Computed values

RPBE//r2SCAN+rVV10 run on β-phase ZrF₄(1̄11), ligand transfer F* + AlCl(CH3)2 → CH3* + AlFCl(CH3), which hands CH3 to a top Zr atom (originally bonded to 6 F), lateral cell area of 1.80 nm² (remark: r2SCAN+rVV10 missed its lab check on barriers; a higher saddle may lie on the way; a lower path may exist; the barrier may be largely the molecule's release from another site) finished: activation barrier relative to the adsorbed state = 1.04 eV, TS energy relative to separated reactants = 0.80 eV, reverse reaction barrier with the products still adsorbed = 0.60 eV
ωB97M-V//r2SCAN+rVV10 run on hydroxylated hexagonal La₂O₃(0001) (10.0 OH nm⁻²), reaction O-H* + TaCl5 → O-TaCl4* + HCl (first ligand exchange), 1.20 nm² slab cell (remark: r2SCAN+rVV10 missed its lab check on barriers; a higher saddle may lie on the way; other bonds change too; the saddle covers only a later part of the step; the saddle may be that of another motion) finished: activation barrier relative to the adsorbed state = 1.67 eV, energetic span of the reaction path, desorption included (largest rise from any state to a later one) = 1.92 eV
PBE0-D3(BJ) on r2SCAN+rVV10 geometries run on non-crystalline As₂Se₃, reaction As-Se + HCl → As-Cl + H-Se of one molecule with one As-Se bond, bond with the minimum transition-state energy among those sampled (remark: barely checked against measurements; a learned potential made the glass; probably about 0.2 eV too low, to judge by coupled cluster on molecules; the attacked bond doesn't fully break) finished: ΔE‡ relative to the molecule's lowest minimum beside the bond = 0.72 eV
RPBE//r2SCAN+rVV10 run on hydroxylated α-Al₂O₃(0001) surface bearing 15.3 bridging OH per nm², reaction O-H* + (O)2Ta(NtBu)(NEt2)* → (O)3Ta(NtBu)* + HNEt2 (later ligand exchange; following O-H* + Ta(NtBu)(NEt2)3 → O-Ta(NtBu)(NEt2)2* + HNEt2 and then O-H* + O-Ta(NtBu)(NEt2)2* → (O)2Ta(NtBu)(NEt2)* + HNEt2; the grafted Ta is bonded to two O and one OH of the surface), periodic cell with a 1.37 nm² cross section (remark: r2SCAN+rVV10 missed its lab check on barriers) finished: reaction barrier = 0.25 eV, E(TS) − E(adsorbed products) = 0.68 eV, overall barrier for reaction and desorption, taken as the largest uphill energy difference from any earlier to any later state = 0.25 eV
r2SCAN+rVV10 run on AlN(101̄0) clean surface, reaction In(CH3)3(g) → In(CH3)2* + CH3* (dissociative adsorption; In(CH3)2 goes to the N atom and CH3 to the Al atom) at two top atoms that face each other across a trough (bare Al and bare N), 1.23 nm² slab cell (remark: this method missed its lab check on barriers; no saddle was found; the barrier from the intact adsorbed state is unknown) finished: Ea from the start of the path = 0.00 eV
rev-vdW-DF2 on r2SCAN+rVV10 geometries run on non-crystalline Hf₂Si₂O₅N₂, reaction Si-O + HCl → Si-Cl + H-O of one molecule with one Si-O bond, at one 1.6 Å bond picked for a low transition state and for a low product, with the attacked Si bonded to 3 O and 1 N, and the leaving O to 1 Si and 1 Hf at an angle of 137° to the bond (remark: barely checked against measurements; a learned potential made the glass; probably about 0.2 eV too low, to judge by coupled cluster on molecules; the search is unsure in glasses with a metal; includes the molecule's move from another atom, where it may react more easily; the attacked bond doesn't fully break; a higher saddle may lie on the way) finished: ΔE‡ relative to the molecule's lowest minimum beside the bond = 0.37 eV
HSE06-D3(BJ)//r2SCAN+rVV10 run on α-cristobalite SiO₂(101) functionalized with 4.9 NH₂ groups per square nanometer, reaction N-H* + SiH(NMe2)3 → N-SiH(NMe2)2* + HNMe2 (first ligand exchange), periodic cell with a 1.63 nm² cross section (remark: r2SCAN+rVV10 missed its lab check on barriers; the surface is metastable, as it has a lower form) finished: energy barrier relative to the adsorbed reactants = 1.56 eV, ETS relative to the separated reactants = 0.67 eV, E(TS) − E(adsorbed products) = 1.61 eV, overall barrier for reaction and desorption, taken as the largest uphill energy difference from any earlier to any later state = 1.56 eV
rev-vdW-DF2//r2SCAN+rVV10 run on H-covered Ge(111) with one adatom bound to each topmost Ge, etch step (*Ge)Ge(OH)3 + H2O(g) + NH3(g) → *GeH + Ge(OH)4(g) + NH3(g) (H2O breaking the last Ge-Ge back bond, with NH3 as the proton's relay; once the site has reacted with 2 H2O), periodic slab with a lateral area of 1.25 nm² (remark: r2SCAN+rVV10 missed its lab check on barriers) finished: activation barrier relative to the adsorbed reactants = 0.91 eV, barrier height relative to the separated reactants = -0.05 eV, overall reaction barrier, taken as the greatest climb from any state to a later one on the energy profile including desorption = 1.10 eV
HSE06-D3(BJ)//r2SCAN+rVV10 with a ωB97M-V cluster correction run on β-Si₃N₄(0001) surface with 6.0 NH₂ groups and 6.0 NH groups per nm², etch step (*N)2Si(OH)2 + H2O(g) + H2O(g) → (*N)Si(OH)3 + *NH + H2O(g) (H2O breaking the Si-N back bond, with a second H2O as the proton's relay; once the site has reacted with 1 H2O; the site also has a dative bond to *NH2), periodic slab with a lateral area of 1.50 nm² (remark: r2SCAN+rVV10 missed its lab check on barriers; a higher saddle may lie on the way; a lower path may exist; includes the relief of any strain from the step before; other bonds change too) finished: activation energy, Ea, relative to an intermediate = 2.15 eV, barrier height relative to the separated reactants = 1.04 eV, E(TS) − E(adsorbed products) = 2.79 eV
r2SCAN+rVV10 run on fluorinated (1̄11)-oriented slab of monoclinic HfO₂ with 18.3 × 10¹⁴ fluorine atoms per cm², ligand transfer F* + SiBr4 → Br* + SiFBr3, which hands Br to a top Hf atom (originally bonded to 5 F and 3 O), lateral cell area of 1.31 nm² (remark: this method missed its lab check on barriers; a higher saddle may lie on the way; a lower path may exist; the starting site has a lower form; the surface is metastable, as it has a lower form) finished: activation barrier relative to the adsorbed state = 1.13 eV, TS energy relative to separated reactants = 0.62 eV, reverse reaction barrier with the products still adsorbed = 0.50 eV
r2SCAN+rVV10 run on Si(100)-(2×1):NH₂,H (1 NH₂ + 1 H per dimer, all NH₂ on one side of the row), reaction N-H* + ZrCp(NMe2)3 → N-Zr(C5H5)(NMe2)2* + HNMe2 (first ligand exchange), periodic cell with a 1.18 nm² cross section (remark: this method missed its lab check on barriers) finished: energy barrier relative to the adsorbed reactants = 0.40 eV, ETS relative to the separated reactants = -0.36 eV, E(TS) − E(adsorbed products) = 0.57 eV, overall barrier for reaction and desorption, taken as the largest uphill energy difference from any earlier to any later state = 0.40 eV
ωB97M-V//r2SCAN+rVV10 run on clean GaAs(111)A-2×2, reaction H2S(g) → SH* + H* (dissociative adsorption; SH goes to the Ga atom and H to the As atom) at two bonded surface atoms (bare Ga and bare As), 1.66 nm² cell (remark: r2SCAN+rVV10 missed its lab check on barriers) finished: activation barrier relative to the adsorbed state = 0.94 eV, transition state energy with respect to the isolated reactants = 0.52 eV, reverse barrier = 1.17 eV